First-principles data

We ran DFT-r2SCAN on an Ir5Sc2SiB2(100) slab (P4/mbm) (Sc termination above Ir) and found that its work function is 4.5 eV. When an InPtRhTi(101) slab (I-4m2) (Ti termination above Rh) is calculated with DFT-r2SCAN, the work function is 3.2 eV. We ran DFT-r2SCAN on a CuCaSrGeSi2(010) slab (Fmmm) (0.5 Sr (out of SrCa) termination above CuGeSi2) and found that its work function is 1.9 eV. We ran DFT-r2SCAN on a PtBaGe(111) slab (P2_13) (a half-occupied layer of Ba termination above Pt) and found that its work function is 3.4 eV. We ran DFT-r2SCAN on the (01-1) surface of CoNi7Si8 (P-1) (ending in Ni over Si, Si and Ni) and found that its work function is 4.8 eV. When an ordered In0.7Ga0.3(010) slab (P-1) (In termination above In and Ga) is calculated with DFT-r2SCAN, the work function is 4.1 eV. When a Mg23Sr6(100) slab (Fm-3m) (Sr4Mg3 termination above 4 Mg) is calculated with DFT-r2SCAN, the work function is 2.8 eV. When the (100) surface of Pa3Sb4 (I-43d) (ending in 2 Sb over 2 Pa) is calculated with r²SCAN+rVV10, the work function is 4.2 eV.